compound & space group & system & method & remark & result \\
\hline
(111)-oriented silicon in which every top surface atom carries one H atom & - & etch step (*Si)3Si(CH3) + H2O(g) → (*Si)2Si(CH3)(OH) + *SiH (H2O breaking the Si-Si back bond), 1.15 nm² cell & transition-state theory on HSE06-D3(BJ)//r2SCAN+rVV10 with a ωB97M-V cluster correction & r2SCAN+rVV10 missed its lab check on barriers & log base 10 of the number of barrier crossings per second per open site from the gas at 25 °C and 1 Torr -32.3; log base 10 of the number of barrier crossings per second per open site from the gas at 250 °C and 1 Torr -17.6; log base 10 of the number of barrier crossings per second per open site from the gas at 600 °C and 1 Torr -9.7; log10 k (k in s⁻¹, reaction from the adsorbed state, 25 °C) -26.3 \\
atomic B on the Nb(110) surface & - & 1.6 B atoms/nm², most stable site & rev-vdW-DF2 & - & perpendicular height of boron measured from the outermost atoms of the clean surface 0.46 Å; distance between B and the closest Nb atom 2.12 Å; Bader charge on B -1.17 e \\
the reaction RhO(chd)* → RhO* + chd* on Rh(211) & - & chd: 1,3-cyclohexadiene & harmonic transition-state theory on optB88-vdW//rev-vdW-DF2 & the same calculation in rev-vdW-DF2 missed its lab check on barriers; an adsorbate's ring lies on the surface, and has nearly left its metal; the barrier may be too low, as DFT didn't follow the whole path & log10 of the forward rate coefficient in s⁻¹ at 200 °C 11.0; log10 of the forward rate coefficient in s⁻¹ at 300 °C 11.2; log10 of the forward rate coefficient in s⁻¹ at 400 °C 11.4 \\
Mg-doped polar orthorhombic HfO$_2$ (Pca2₁) with Mg on 6.25% of cation sites and charge-compensating vacancies on 3.12% of O sites & - & (111) film at -2% biaxial strain, one quasi-random Hf30Mg2O62 cell, uniform polarization reversal with oxygen crossing the cation planes, through Pbcm & r2SCAN meta-GGA & not checked against measurements & activation barrier for ferroelectric switching 163.8 meV per formula unit; energy difference between the reversed and initial states at fixed dopant positions 10.9 meV per formula unit; half of the polarisation reversal 2P_s along the c-axis 69.2 μC cm⁻² \\
the third intermediate in the aqueous cleavage of the Ti-N bond of TiF3-NHTi(OH)3 (a cluster model of the oxidised surface of a nitride of Ti) by HO2⁻ (keeping its O-O bond) & - & 3 further explicit waters, etchant at 1 mol/L, a path on which the metal first binds the new group; at this point: with the bond whole and a new group other than water on the metal & B3LYP-D4/C-PCM & - & Ti-N bond distance (bond to the leaving group) 2.165 Å \\
bare NiAl(110) surface & - & ordered monolayer of the phosphonic acid C11H25O4P (R-PO(OH)2 → RPO3H* + ½ H2, R = 11-hydroxyundecyl), 3.46 molecules per nm², 2 per cell & BEEF-vdW on rev-vdW-DF2 geometries & not checked against measurements & ΔE$_{rxn}$ per molecule (vs uncoated surface + gas, negative if favourable) -2.82 eV; bare-surface work function Φ$_0$ 4.91 eV \\
amorphous In-Ga-Zn-O (In:Ga:Zn = 1:2:1) & - & In atom (bonded to 6 O; 2.73 Å from the defect) at interstitial H (charge -1; as a hydroxyl; nearest metals Ga at 2.5 Å, In at 2.7 Å, In at 3.0 Å, Ga at 3.1 Å and Zn at 3.1 Å) & HSE06 on r2SCAN geometries & such values missed their lab check, which had only other elements; a learned potential made the glass; it may ionize in a larger cell; metals trap two of the electrons, and in HSE06 such forms are almost never as stable as charge +1 & indium-115 quadrupolar coupling C_Q 163 MHz \\
homogeneous gas-phase protolytic reaction between MoF$_5$ and N$_2$H$_4$ producing Mo(NH$_2$NH)F$_4$ and HF & - & - & r2SCAN-D4//ωB97X-D3(BJ) & the same calculation in ωB97M-V missed its lab check on activation energies; the saddle lies below the separated products & enthalpy of the doublet transition state relative to the separated reactants at 298 K -59.3 kJ mol⁻¹ \\
bilayer of GaSe-type Ga2SSe (S-Ga-Ga-Se from the bottom) on ZrS2 sliding from AbC AbbA to AbC BccB stacking & - & sites lettered from the bottom, anions in capitals, strained to a common lattice & HSE06-D3(BJ) on r2SCAN+rVV10 geometries & not checked against measurements & change in the electrostatic potential rise from the vacuum below to the vacuum above -6.0 mV; switchable out-of-plane polarization P_2D (half the absolute change in dipole per area) 0.027 pC/m \\
Y$_2$O$_3$(s) & Ia-3 & etch reaction 1/2 Y2O3(s) + 3 Hdmae(g) → Y(dmae)3(g) + 1.5 H2O(g) (dmae = 2-dimethylaminoethoxide) & rev-vdW-DF2//r2SCAN+rVV10 & only r2SCAN+rVV10 has a lab check's verdict & overall ΔE per removed atom 0.95 eV \\
wurtzite ZnO with Be on 8.33% of the cation sites & - & (0001) film at +3% biaxial strain, one quasi-random Zn44Be4O48 cell & DFT-LDA & not checked against measurements & low-frequency dielectric constant for E ⊥ c, clamped cell 9.78; static dielectric constant along c at fixed strain 10.64 \\
bare θ-TaN(0001), ending in Ta & - & etch step O3(g) → O (on 3 Ta) + O2 (near the surface, with no covalent bond to it) (O3 breaking its O-O bond), 0.89 nm² cell & r2SCAN+rVV10 & its electronic state is in doubt; the surface is metastable, as it has a lower form & reaction ZPE change, ΔZPE_rxn (product minus separated reactants) 0.01 eV \\